Calculated properties

At the HSE06-D3(BJ)//r2SCAN+rVV10 level, the reaction O-H* + GaMe3 → O-GaMe2* + CH4 (first ligand exchange) on hydroxylated m-HfO2(-111) (2.3 terminal OH, 2.3 bridging OH and 2.3 H2O per nm²) (1.31 nm² cell) (remark: r2SCAN+rVV10 missed its lab check on barriers; other bonds change too) shows an Ea (relative to the adsorbed state) of 0.73 eV and an overall barrier height, largest energy difference between any state and a later, higher one, counting desorption of 0.73 eV.